{"compound": "amorphous InGaZnO4 of low density (5.24 g/cm³)", "system": "O atom (bonded to 2 In and 2 Zn; 3.32 Å from the defect) at interstitial H (charge -1; as a hydroxyl; nearest metals Zn at 2.5 Å, In at 2.7 Å, In at 2.7 Å, Zn at 3.1 Å and In at 3.3 Å)", "method": "LAK on r2SCAN geometries", "remark": "such values missed their lab check; a learned potential made the glass; it may ionize in a larger cell; metals trap two of the electrons, and in HSE06 such forms are almost never as stable as charge +1; includes a lasting rearrangement of the glass", "quadrupole coupling C_Q of ¹⁷O [MHz]": 3.73}